Ag2AlFeCl6I2 (P1) (1 + 1 superlattice) was studied in MACE-MPA-0 (machine-learned potential) (remark: doubtful: it relaxed to a cell whose proportions differ from the given one's by over 8%), where its bulk elastic modulus equals 5 GPa.

Within r²SCAN, TiTaMo4 (F-43m) is found to have a N(E) within ~0.4 eV of EF of 0.710 states/eV per atom.

rhombohedral Y₅B (R3̄m) was studied in r²SCAN-L, where its N(E) within ~0.4 eV of EF equals 1.551 states/eV per atom.

Within vdW-DF-cx, orthorhombic TiPdAu (Cmme) (2/2 superlattice) is found to have a calculated energy band gap of 0.00 eV.

rhombohedral AgInSe₂ (silver indium selenide) (R3m) was studied in AM05, where its N(E) within ~0.4 eV of EF equals 0.188 states/eV per atom.

A sheet of Po2Bi2S (two layers, parallel, Po over Po) was studied in rev-vdW-DF2, where its ionisation energy equals 4.98 eV.

Within HSE, hexagonal ZrAuGa (P6₃/mmc) is found to have an E_form of -0.64 eV atom⁻¹.

trigonal MgYCuAsP (P3m1) (2/2 superlattice) was studied in r²SCAN, where its E_form equals -1.03 eV atom⁻¹.

Within MACE-MPA-0 (machine-learned potential), rock-salt InAs (Fm-3m) is found to have a Hill shear modulus of 26.87 GPa, a VRH Young's modulus of 70.62 GPa, an elastic constant C11 of 123.1 GPa, an elastic constant C12 of 33.34 GPa, an elastic constant C44 of 18.81 GPa and a ν_VRH of 0.314. Measurements on InAs (F-43m) find a shear modulus of 28 GPa, a Young's modulus of 74 GPa and a Poisson's ratio of 0.28 (polycrystal).

tetragonal Y₃ZrIr₄ (P4/mmm) was studied in GGA-PBEsol, where its atomic volume equals 18.9 A^3/atom.

Within PET-MAD-S 1.6 (machine-learned potential), rhombohedral V₄Pt (R3̄m) is found to have an atomic volume of 13.5 A^3/atom.

Within GGA-PBEsol, rutile GeO2 (P42/mnm) is found to have an E_form of -1.76 eV atom⁻¹. As measured, GeO2 (P42/mnm) has a formation enthalpy of -2.0045 eV/atom (crII, 298.15 K).